First-principles data

In2RuMoSe6 (P-1) | r2SCAN+rVV10 | V/N 24.4 Å^3/atom
orthorhombic intermetallic K<sub>5</sub>Hg<sub>3</sub>Sn<sub>2</sub>Bi (No. 36) | r2SCAN+rVV10 | V/N 35.8 Å^3/atom
monoclinic calcium ruthenium oxide (CaRu<sub>2</sub>O<sub>5</sub>) (No. 15) | r²SCAN | V/N 10.8 Å^3/atom
monoclinic zirconium niobium oxide (ZrNb<sub>2</sub>O<sub>7</sub>) (No. 14) | r2SCAN+rVV10 | V/N 11.9 Å^3/atom
orthorhombic iron oxide (Fe<sub>11</sub>O<sub>16</sub>) (No. 20) | r2SCAN+U | V/N 10.9 Å^3/atom
NiP2Se7 (C2/m) | r2SCAN+rVV10 | V/N 24.6 Å^3/atom
cubic zinc iron oxide (ZnFe<sub>5</sub>O<sub>8</sub>) (No. 216) | r2SCAN+U | V/N 10.9 Å^3/atom
rhombohedral yttrium aluminum sulfide (YAl<sub>3</sub>S<sub>6</sub>) (No. 166) | r2SCAN+rVV10 | V/N 20.3 Å^3/atom
monoclinic holmium chromium oxide (Ho<sub>5</sub>Cr<sub>2</sub>O<sub>12</sub>) (No. 5) | r2SCAN+U | V/N 12.4 Å^3/atom
triclinic gallium molybdenum selenide (Ga<sub>2</sub>MoSe<sub>6</sub>) (No. 1) | r2SCAN+rVV10 | V/N 24.4 Å^3/atom
monoclinic cobalt zirconium tantalum nitride (Co<sub>2</sub>Zr<sub>2</sub>TaN<sub>5</sub>) (No. 12) | r²SCAN | V/N 11.1 Å^3/atom
Fe8Rh3Pd (P4/mmm) | r²SCAN | V/N 12.9 Å^3/atom